BeCd3S4 (I-42m, no. 121) by DFT-PBEsol (remark: doubtful) → lattice thermal conductivity along the c axis at 300 K 6.559 W/(m K)
zinc-blende SiGe, +1% (111) biaxial strain by TASK → calculated smallest direct gap 2.488 eV
Ti4CP2N (P-3m1, no. 164) by DFT-HSE06 → calculated band gap 0.0 eV
LiCu3TiTe4 (P-43m, no. 215) by rev-vdW-DF2 → lowest optical phonon at the zone centre (negative if imaginary) 54.22 cm⁻¹
La2AgSi (Pmmm, no. 47) by DFT-PBEsol → density of states within about 0.2 eV of the Fermi level 0.793 states/eV per atom, mean Fermi velocity 3.350 10⁵ m/s, shear modulus (Hill average) 22.24 GPa, Young's modulus (Hill average) 59.53 GPa, Drude plasma energy (mean over directions) 3.804 eV, resistivity times mean free path, ρλ (mean over directions) 15.94 10⁻¹⁶ Ω m²
fluorite-type SrCl2 (Fm-3m, no. 225) by rev-vdW-DF2 → lowest optical phonon at the zone centre (negative if imaginary) 142.5 cm⁻¹
RbNbO3 (R3m, no. 160) by DFT-r2SCAN → density 5.481 g/cm³, mean distance to the nearest neighbour 2.067 Å, lattice constant a 5.778 Å, lattice constant c 7.116 Å, mean distance from the Rb site to its 12 nearest neighbours 2.897 Å
CuSn (P6/mmm) by r2SCAN+D3(BJ)-ATM → density of states within about 0.2 eV of the Fermi level 0.383 states/eV per atom
NiAlIn (F-43m) by DFT-HSE06 → highest zone-centre vibration of the computed cell 250.5 cm⁻¹, energy of mixing from NiIn2 and NiAl2 in the Fm-3m structure 67.28 meV/atom
In4S3 (R-3m) by DFT-PBEsol (remark: doubtful) → density of states within about 0.2 eV of the Fermi level 0.396 states/eV per atom
MgLuPt2Al2 (P-3m1) by DFT-r2SCAN → resistivity times mean free path, ρλ (along c) 11.22 10⁻¹⁶ Ω m²
GaVO4 (C2/m, no. 12) by AM05 → calculated band gap 2.2 eV
CrPdFe3Ni (R3m, no. 160) by DFT-PBEsol (remark: doubtful: the cells may be in different spin or electronic states, so their differences needn't come from the stated change) → volume 12 Å³/atom
MnSe2 (P63/mmc, no. 194) by r2SCAN+rVV10 (remark: not the ground state) → density 5.566 g/cm³, mean distance to the nearest neighbour 2.514 Å, lattice constant a 3.486 Å, lattice constant c 12.07 Å, mean distance from the Mn site to its 6 nearest neighbours 2.514 Å
CaAg2SiS3Se (P1, no. 1) by DFT-PBEsol → volume 21 Å³/atom
Cd4S3Se (I4/mmm, no. 139) by DFT-PBEsol → formation energy -0.5 eV/atom